Computed values

formula, symmetry, system, method, calculated smallest direct gap [eV]
Pb2ZrTiO6 (PZT 50/50), Pmm2, +3.6% biaxial (001) strain at constant perpendicular cell length, PBE, 2.399
InCu7O4, C2/m, "biaxial ε_∥ = +0.75%, (001) plane", r2SCAN, 0.708